Calculated properties

According to PET-OMat-S (machine-learned potential), tetragonal RuCo4Al5 (space group P4/mmm, tetragonal) has a wavenumber of the lowest-lying optical phonon at the Brillouin zone centre (negative if imaginary) of 96.24 1/cm.
At the PET-OMat-S (machine-learned potential) level, SrNiRuGe2 (space group I-4m2) shows a wavenumber of the lowest-lying optical phonon at the Brillouin zone centre (negative if imaginary) of 125.0 1/cm.
At the MACE-MPA-0 (machine-learned potential) level, orthorhombic Hg2Mg2STe3 (space group Pmmm, orthorhombic) shows a wavenumber of the lowest-lying optical phonon at the Brillouin zone centre (negative if imaginary) of -56.23 1/cm.
At the SevenNet-0 (machine-learned potential) level, rhombohedral TiGaCl6 (space group R-3, rhombohedral) shows a wavenumber of the lowest-lying optical phonon at the Brillouin zone centre (negative if imaginary) of 34.00 1/cm.
At the DFT-PBEsol level, hcp Mg (under biaxial strain of +3% in the (0001) plane) (remark: doubtful: the k-mesh, or the interpolation on it, may be too coarse) shows a wavenumber of the lowest-lying optical phonon at the Brillouin zone centre (negative if imaginary) of 130.2 1/cm.
According to MACE-MPA-0 (machine-learned potential), orthorhombic Sc5AsTe4 (space group Immm, orthorhombic) has a wavenumber of the lowest-lying optical phonon at the Brillouin zone centre (negative if imaginary) of 29.82 1/cm.
At the PET-OMat-S (machine-learned potential) level, trigonal BeCd5S2Te4 (space group P3m1, trigonal) shows a wavenumber of the lowest-lying optical phonon at the Brillouin zone centre (negative if imaginary) of 16.66 1/cm.
According to HSE06+D3(BJ), triclinic C16H12N2O8PtS4 (space group P-1, triclinic) (P = 2 GPa) (remark: doubtful: the cell isn't fully relaxed) has a wavenumber of the lowest-lying optical phonon at the Brillouin zone centre (negative if imaginary) of 64.41 1/cm.
At the PET-OMat-S (machine-learned potential) level, rhombohedral MnFe3Ge4 (space group R3, rhombohedral) shows a wavenumber of the lowest-lying optical phonon at the Brillouin zone centre (negative if imaginary) of 116.0 1/cm.
At the EAM (force field) level, tetragonal Ti2Co3Al3 (space group P4mm, tetragonal) shows a wavenumber of the lowest-lying optical phonon at the Brillouin zone centre (negative if imaginary) of 136.5 1/cm.
According to SevenNet-0 (machine-learned potential), monoclinic Mo3Ag4Cu (space group P2/m, monoclinic) has a wavenumber of the lowest-lying optical phonon at the Brillouin zone centre (negative if imaginary) of -29.12 1/cm.
At the PET-OMat-S (machine-learned potential) level, Nb10Si7 (space group P-31m) shows a wavenumber of the lowest-lying optical phonon at the Brillouin zone centre (negative if imaginary) of 114.2 1/cm.